Calculated properties

At the r2SCAN on PBEsol geometries level, Si randomly substituted for Pd in Pd2Si (P-62m, #189) (12.2 defects per 100 lattice sites, i.e. 18% of the Pd sublattice) (remark: the lattice partly rebuilt itself on relaxing; a cell changed shape, which a film might not allow) shows a rough share of the projected density of states at the Fermi level (on Si) of 24 % and a rough share of the projected density of states at the Fermi level (on Pd) of 76 %.

According to r2SCAN on PBEsol geometries, P randomly substituted for Si in WSi2 (I4/mmm, #139) (5.8 defects per 100 lattice sites, i.e. 9% of the Si sublattice) has a rough share of the projected density of states at the Fermi level (on W) of 70 %, a rough share of the projected density of states at the Fermi level (on Si) of 25 % and a rough share of the projected density of states at the Fermi level (on P) of 5 %.